clean (110) surface of molybdenum, C atom (bonded to 2 H, N and C) of intact adsorbed HNEtMe, adsorbed at a surface density of 0.89 × 10¹⁴ per cm² / r2SCAN ΔSCF on r2SCAN+rVV10 geometries (remark: not checked against measurements) / core-level C 1s binding-energy shift (relative to C bonded to 2 H, N and C in gaseous HNEtMe, after adding the adsorbate-free surface's work function) -0.63 eV / initial-state part of the C 1s shift (relative to C bonded to 2 H, N and C in gaseous HNEtMe, after adding the adsorbate-free surface's work function) 1.75 eV / final-state (screening) part of the C 1s shift (relative to C bonded to 2 H, N and C in gaseous HNEtMe, after adding the adsorbate-free surface's work function) -2.38 eV